[DFT (PBEsol)] Cu3InO6Y2 (No. 12), at a pressure of 8 GPa (remark: without LO-TO splitting): highest phonon wavenumber at q = 0 (without LO–TO splitting) = 711 cm^-1
[r2SCAN meta-GGA] YCuAu2 (I4/mmm), on the lattice of YPtAu2: in-plane ρλ product = 11.76 10⁻¹⁶ Ω m², ρλ figure of merit for c-axis transport = 19.10 10⁻¹⁶ Ω m²
[HSE06 hybrid DFT] CaTiB4 (P6/mmm): bulk modulus = 183 GPa
[HSE06 hybrid DFT] Ta2Mo (Cmcm): V/N = 17.1 Å^3/atom
[r²SCAN+D4] BaSe3Si (No. 12): electron band mass = 0.72 m_0
[DFT (PBEsol)] Mo2NbV (No. 44): Poisson's ratio (Voigt–Reuss–Hill average) = 0.338, polycrystalline longitudinal elastic wave velocity vl = 6.149 km s⁻¹, isotropic aggregate VS = 3.044 km s⁻¹, Debye temperature from elastic constants = 410.5 K
[DFT (PBEsol)] AlBN2 (R3m), +1.5% uniaxial strain along [0001]: lowest q = 0 optical phonon frequency ν_opt (minus sign if imaginary) = 153.6 cm^-1, Tr(κL)/3 at room temperature = 44.43 W m-1 K-1, κph(300 K) perpendicular to the c axis = 50.64 W m-1 K-1, average lattice thermal conductivity of the isotopically pure crystal at room temperature = 45.20 W m-1 K-1
[r2SCAN meta-GGA] AsCo2LaSi (No. 107): magnetization M = 0.34 μB/atom